Calculated properties

| compound | space group | method | mixing enthalpy with respect to R3m In₃Ga₂P₄Sb and R3m In₃Ga₂As₄Sb [meV per atom] |
|---|---|---|---|
| Ga₄In₆As₃P₅Sb₂ | Cm | PBEsol | 5.451 |